compound & symmetry & system & functional & result \\
\hline
SnNbSe4 & C2/m & - & r²SCAN+D3(BJ) & lattice constant a 13.77 Å; lattice constant b 3.666 Å; lattice constant c 6.722 Å; density 5.906 g/cm³; mean distance to the nearest neighbour 2.623 Å; β of the conventional cell 119.0 ° \\
Sn3Zr2S3Se7 & Cm & neutral interstitial F atom (F_i), cell size N_atoms = 30 & rVV10 & density of states within about 0.4 eV of the Fermi level 0.156 states/eV per atom \\